We ran HSE on B1 C3 Co8 (C2/m) (remark: doubtful: the cell and its end members may not have kept one structure) and found that its energy of mixing from Co2C and Co2B in the Pnnm structure is -141.1 meV/atom.